Task: estimate the r²SCAN+rVV10 with HSE06 band edges result for S-site F in S3Sb2 in C2/m (Wyckoff 4i, x = 0.43, y = 0, z = 0.15, growth conditions giving the defect its lowest formation energy) (remark: further charges may be stable).
Answer: formation energy at the VBM for charge state +1 -0.50 eV, formation energy at the VBM for charge state 0 0.89 eV and formation energy at the VBM for charge state -1 2.21 eV

Task: estimate the r²SCAN with HSE06 band edges result for O vacancy in Sr4Ta2O9 in P63/m (site 12i at 0.08 0.35 0.6, in the growth that favours it most).
Answer: formation energy for EF in the middle of the band gap 0.06 eV